Computed values

| formula | case | theory | remark | result |
|---|---|---|---|---|
| CHCHC(C)O* → CCHC(C)O* + H* on Mo(321) | - | rev-vdW-DF2 | - | C–H distance in the transition state, breaking bond 1.55 angstrom; magnitude of the TS imaginary frequency with the slab atoms held fixed 1073 cm⁻¹; q_Bader(ads) at the TS -2.47 e; ZPE correction to Ea,fwd -0.11 eV |
| adsorbed layer of H atoms on Si-terminated tetragonal MoSi2(112) | cell cross-section 1.24 nm^2 | optB88-vdW//rev-vdW-DF2 | not checked against measurements; the surface itself rearranges; at best metastable in rev-vdW-DF2; may be far too high, as forms that rebuild the surface were set aside | mean reaction energy per adsorbate for forming the adlayer from H2(g), at 23.4 nm⁻² 0.00 eV |